Computed values

PBEsol predicts that LiAs3O8 (space group No. 12) (+3% biaxial strain in the (001) plane) (remark: doubtful: two programs disagree under PBEsol) has a strain energy of 13.44 meV per atom. rev-vdW-DF2 gives AsGaSe2Te (space group No. 160) (at 8 GPa) a density of electronic states g(E) within roughly 0.2 eV on either side of the Fermi level of 0.259 states/eV per atom. PBEsol predicts that MgSiO3 ilmenite (-3% uniaxial strain along [1-100]) has a calculated minimum direct band gap of 6.221 eV. In the lab, unstrained MgSiO3 (enstatite, Pbca) shows a band gap of 8.8 eV (300 K, normal-incidence specular reflectance). rMS-RPBEl predicts that Cs2NiH5 (space group No. 123) (remark: doubtful: it includes the strain energy of another functional's geometry) has an E_form of 0.0 eV/atom. LDA gives ZrIr2Co (space group No. 123) (-3.6% biaxial strain in the (100) plane) an average Fermi velocity of 4.004 10⁵ m/s, a strain energy of 54.32 meV per atom and a ⟨σ∥⟩ (tension positive) of -18.40 GPa. LDA predicts that NbMoSe5 (space group No. 11) (remark: doubtful: it includes the strain energy of another functional's geometry) has an E_form of -0.6 eV/atom. HSE06 gives Ti3SiB (space group Cmcm) (at 4 GPa) a density of electronic states g(E) within roughly 0.2 eV on either side of the Fermi level of 0.471 states/eV per atom. PBE0-1/3 gives chalcopyrite AgInS2 (+0.75% biaxial strain in the (001) plane) a calculated E_gap of 2.8 eV. In experiments on unstrained AgInS2 (chalcopyrite, I-42d), the band gap is 1.87 eV (300 K).